DFT results

GaTe, two-dimensional structure; HSE06@PBE; theoretical electronic band gap 2.13 eV
Mo2Se3Te, sheet; HSE06; theoretical electronic band gap 1.82 eV
zinc-blende TiC (space group F-43m), (110) surface, 10.0 Å film; PBEsol; theoretical electronic band gap 0.25 eV
rutile-type ZnF<sub>2</sub>; PBEsol; theoretical electronic band gap 3.45 eV [experiment: band gap 7.0 eV]
(11-20)-oriented YAlO<sub>3</sub> surface (space group R-3c, no. 167), 10.6 Å thick film; PBE0@PBE; theoretical electronic band gap 6.38 eV
Ga2SeS (space group P3m1), sheet, 3 layers; LDA; theoretical electronic band gap 1.55 eV
WMo<sub>2</sub>S<sub>6</sub> (space group Cm, no. 8); HSE06@PBE; theoretical electronic band gap 1.31 eV
GaAl<sub>2</sub>PAs<sub>2</sub> (space group P3m1, no. 156); PBE+D3(BJ); theoretical electronic band gap 1.28 eV
NbSi<sub>2</sub>, (0001)-oriented film, ~13 Å thick, outermost Nb replaced by Ta; SCAN; theoretical electronic band gap 0.00 eV
AuCuSn<sub>2</sub> (space group P-3m1, no. 164); PBEsol+D3; theoretical electronic band gap 0.00 eV
(100)-oriented In<sub>2</sub>Ga<sub>2</sub>AlAs<sub>5</sub> surface (space group Imm2, no. 44), 4.1 Å thick film; PBE; theoretical electronic band gap 1.35 eV
SnGeO4 (space group P21/c); HSE06; theoretical electronic band gap 2.56 eV